According to r²SCAN, HfTi7N8 (space group Fm-3m, cubic) has a magnetization M of 0.00 μB per atom.